the NH3(a) + O(a) → NH2(a) + OH(a) step at the silicon-terminated (011) plane of IrSi (indexed with b < a < c) was studied in rev-vdW-DF2 (remark: this method missed its lab check; a lower minimum lies just before the saddle; the saddle is mainly another motion than the bond's breaking; the top lies below the separated reactants or products), where its activation barrier with respect to the separately adsorbed reactants equals -0.37 eV.

Within a collision-limit estimate on r2SCAN-D4//PBE0-D3(BJ), the gas-phase reaction SiMe3(CF3) → SiMe3 + CF3 (remark: not checked against measurements) is found to have an upper bound on log10(k∞/s⁻¹) at 200 °C of -20.1, an upper bound on log10(k∞/s⁻¹) at 300 °C of -13.2 and an upper bound on log10(k∞/s⁻¹) at 400 °C of -8.4.